HSE06+D3 gives SmAlH6 (R-3m) (remark: 4f moments left out) a magnetization M of 0.0 μB/atom. r²SCAN+rVV10 gives La2O (P4/mmm) a magnetization M of 0.0 μB/atom.